Calculated properties

| Formula | Space group | Case | Method | Remark | Result |
|---|---|---|---|---|---|
| Li2BaMo2O8 | C2/c, No. 15 | - | DFT (r2SCAN) | - | shear modulus 15 GPa; Young's modulus 40 GPa |
| Ca3Al2Si2Te2 | R-3m, No. 166 | temperature: 300 | DFT (r2SCAN) | without scattering by electrons | lattice thermal conductivity in its best direction at 300 K by the Boltzmann equation in r2SCAN 6.12 W/(m K); mean lattice thermal conductivity with one isotope of each element at 300 K by the Boltzmann equation in r2SCAN 5.31 W/(m K); lattice thermal conductivity along a at 300 K by the Boltzmann equation in r2SCAN 6.12 W/(m K); lattice thermal conductivity along b at 300 K by the Boltzmann equation in r2SCAN 6.12 W/(m K); lattice thermal conductivity along c at 300 K by the Boltzmann equation in r2SCAN 3.26 W/(m K) |